Calculated properties

CaTe2O5 (Pbcn) by DFT-r2SCAN => C11 71.5 GPa, C12 25.8 GPa, C13 44.3 GPa, C22 80.8 GPa, C23 25.5 GPa, C33 59.8 GPa